Simulation summary

r2SCAN+rVV10 gives a gain peak (mostly the antisymmetric stretch of H bonded to Ge and Si) in the infrared difference spectrum (after less before, reacting groups only, field normal to the surface, 20 cm-1 line width) of the step H* + H* → H2(g) (with both atoms from the first of two neighbouring top atoms that aren't dimerised (SiH-H and GeH-H); each site atom also has an outer H) on Si(001)-(2×1) surface covered with adsorbed hydrogen (2.4 nm² cell) (remark: the product may have lower forms) a harmonic vibrational wavenumber ν̃ of 1487 cm^-1. rev-vdW-DF2 predicts that the band of the antisymmetric Si-O stretch of O bonded to two Si (one mode per cell) at the reacting site after the step O-H* + SiH2I2 → O-SiH2I* + HI on hydroxylated (101) face of α-cristobalite SiO2 with 4.9 OH nm⁻² present as single silanols (1.6 nm² cell) (remark: such values missed their lab check in r2SCAN+rVV10; the product may have lower forms) has a harmonic vibrational wavenumber ν̃ of 1131 cm^-1.